Computed values

At the DFT-r2SCAN level, tetragonal MoTi<sub>2</sub>Zn in P4/mmm shows a mean interband ε2 from 800 to 2500 nm of 36.